Within HSE06-D3(BJ)//r²SCAN+rVV10, the reaction O-H* + Si2Cl6 → O-Si(SiCl3)Cl2* + HCl (first ligand exchange; SiCl3 = trichlorosilyl) on amorphous SiO2 with 4.1 OH/nm² (1.45 nm² simulation cell) (remark: not checked against measurements; one patch of a glass that a learned potential made) is found to have an adsorption energy before reaction (negative if bound) of -0.97 eV, a reaction energy after desorption of the gaseous product, relative to the separated reactants of -0.67 eV, an E_rxn at the most stable site found (separated products vs. separated reactants) of -0.80 eV, a reaction energy from separated reactants to adsorbed products, before desorption of -1.08 eV and a desorption energy of the volatile product of 0.40 eV.

Within HSE06-D3(BJ)//r²SCAN+rVV10, the etch step (*Si)2(*SiH)CF + HF(g) → (*Si)2CHF + *SiHF (HF breaking the C-Si dimer bond; C in place of the reacting Si atom) on (100) silicon with a 2×1 dimer reconstruction and every dimer atom singly H-terminated (lateral cell size: 1.18 nm²) (remark: not checked against measurements) is found to have a reactant adsorption energy (negative if bound) of -0.25 eV and a product energy minus the sum of the isolated reactant energies of -2.11 eV.

Within rev-vdW-DF2//r²SCAN+rVV10, the etch step (*Ge)2(*SiH)GeH + H2O(g) → (*Ge)(*SiH)GeH(OH) + *GeH (H2O breaking the Ge-Ge back bond) on 2×1-reconstructed Si0.5Ge0.5(100) surface, one H per dimer atom (in-plane supercell area: 1.22 nm2) (remark: not checked against measurements; one random arrangement of the alloy) is found to have an adsorption energy before reaction (negative if bound) of -0.21 eV and a reaction energy with the separated reactants as the zero of energy of 0.70 eV.